| Formula | Space group | Functional | Remark | me* [mₑ] |
|---|---|---|---|---|
| monoclinic BiBa6Sb2Br3 | C2/m, No. 12 | r²SCAN+SOC | doubtful | 0.42 |